{"formula": "Co2SbAsS2", "sg": "P21", "xc": "HSE", "density [g/cm³]": 6.827, "mean distance to the nearest neighbour [Å]": 2.306, "lattice constant a [Å]": 5.687, "lattice constant b [Å]": 5.687, "lattice constant c [Å]": 5.696, "β of the conventional cell [°]": 90.64}
{"formula": "Al3CoRe2", "sg": "P4/mmm", "xc": "r²SCAN", "density [g/cm³]": 10.74, "mean distance to the nearest neighbour [Å]": 2.555, "lattice constant a [Å]": 2.940, "lattice constant c [Å]": 9.167, "mean distance from the Re site to its 12 nearest neighbours [Å]": 2.730}
{"formula": "PtWS3Se", "sg": "P3m1", "xc": "r2SCAN+rVV10", "density [g/cm³]": 7.900, "mean distance to the nearest neighbour [Å]": 2.422, "lattice constant a [Å]": 3.435, "lattice constant c [Å]": 11.40, "mean distance from the W site to its 6 nearest neighbours [Å]": 2.499}
{"formula": "NbSiBi", "sg": "P4/nmm", "xc": "r²SCAN", "density [g/cm³]": 9.328, "mean distance to the nearest neighbour [Å]": 2.744, "lattice constant a [Å]": 3.727, "lattice constant c [Å]": 8.455, "mean distance from the Bi site to its 9 nearest neighbours [Å]": 3.168}
{"formula": "Mg3SSe2", "sg": "Immm", "xc": "GGA-PBEsol", "density [g/cm³]": 3.784, "mean distance to the nearest neighbour [Å]": 2.646, "lattice constant a [Å]": 3.784, "lattice constant b [Å]": 5.362, "lattice constant c [Å]": 11.37, "mean distance from the Mg site to its 6 nearest neighbours [Å]": 2.680}
{"formula": "Ba3P2O2Se6", "sg": "P-3m1", "xc": "r²SCAN", "density [g/cm³]": 4.444, "mean distance to the nearest neighbour [Å]": 2.138, "lattice constant a [Å]": 7.276, "lattice constant c [Å]": 7.984, "mean distance from the Se site to its first shell of neighbours [Å]": 2.212}
{"formula": "Pb3ZnSTe3", "sg": "R3m", "xc": "r²SCAN", "density [g/cm³]": 7.705, "mean distance to the nearest neighbour [Å]": 3.030, "lattice constant a [Å]": 4.362, "lattice constant c [Å]": 43.23, "mean distance from the Zn site to its 6 nearest neighbours [Å]": 2.941}
{"formula": "Mg3Ga", "sg": "I4/mmm", "xc": "r²SCAN", "density [g/cm³]": 2.921, "mean distance to the nearest neighbour [Å]": 3.048, "lattice constant a [Å]": 4.310, "lattice constant c [Å]": 8.729, "mean distance from the Mg site to its 12 nearest neighbours [Å]": 3.061}